Calculated properties

## Li3SbS4 (space group I-42m), W substituting for Sb, 1 in 8
r2SCAN-L results
remark: doubtful: it includes the strain energy of another functional's geometry
substitution energy: -0.58 eV

## SrMg₆Ge₂ (space group P4/mmm), Bi substituting for Ge, sublattice concentration 1/8
PBEsol results
substitution energy: 0.24 eV

## ScAg₂Sb (space group P4/mmm), Hf substituting for Sc, sublattice concentration 1/8
MACE-MPA-0 (machine-learned potential) results
substitution energy: 0.87 eV

## rhombohedral beta-CuCNS, Se substituting for Cu, sublattice concentration 1/16
PBEsol results
substitution energy: 2.42 eV

## Sc2Ga3AlN6 (space group C2/m), P substituting for N (next to 2 Al, 1 Ga and 3 Sc), 1 in 18
PET-OMAD-S+D3(BJ) (machine-learned potential) results
substitution energy: 4.11 eV

## ordered Hg₀.₅Zn₀.₅Se₀.₂₅Te₀.₇₅ (space group Pm), Cl substituting for Se (site 1 of 2), sublattice concentration 1/4
LDA results
remark: doubtful: it includes the strain energy of another functional's geometry
substitution energy: 0.22 eV

## Cu₂HgSnTe₄ (space group I4̄2m), Si substituting for Cu, sublattice concentration 1/8
HSE06 results
remark: doubtful
substitution energy: 2.86 eV

## AlB2As3 (space group I-4m2), Ge substituting for Al, 1 in 9
HSE06 results
substitution energy: 2.00 eV

## Ti₃PtC₂ (space group P6₃/mmc), B substituting for C, sublattice concentration 1/16
HSE06 results
substitution energy: 1.29 eV

## SiS₂ (space group P2₁/c), Cr substituting for Si, sublattice concentration 1/12
HSE06+D3(BJ) results
remark: doubtful: it includes the strain energy of another functional's geometry
substitution energy: 1.29 eV

## Pt₃NiSe₈ (space group R3̄m), Au substituting for Pt, sublattice concentration 1/12
rVV10 results
substitution energy: 1.48 eV

## Sr₂Pt₅Ag₅ (space group Pmmm), Au substituting for Pt (next to 5 Ag and 3 Pt), sublattice concentration 1/10
SevenNet-l3i5 (machine-learned potential) results
substitution energy: 0.12 eV